Mo3TaSe4Te4 (P1, no. 1), neutral Te-on-Se antisite defect (Te_Se) (site 2 of 4), 24-atom simulation cell, with respect to the elemental phases | optB88-vdW (remark: doubtful: it includes the strain energy of another functional's geometry) | energy of formation: 1.0 eV
In4AlAs4Sb (I-4m2), neutral Al-on-As antisite (next to 4 In), 30-atom cell, from the pure elements | HSE06 hybrid DFT (remark: doubtful: it includes the strain energy of another functional's geometry) | energy of formation: 2.9 eV
AlCo2Zr2 (P4/mbm, no. 127), neutral O at an interstitial site (O_i), 30-atom simulation cell, with respect to the elemental phases | r²SCAN+rVV10 (remark: doubtful: it includes the strain energy of another functional's geometry) | energy of formation: -3.5 eV
Ge4S2SeTe (R3m, no. 160), neutral Se-on-Te antisite defect (Se_Te), 32-atom simulation cell, with respect to the elemental phases | SCAN+rVV10 (remark: doubtful: it includes the strain energy of another functional's geometry) | energy of formation: -0.4 eV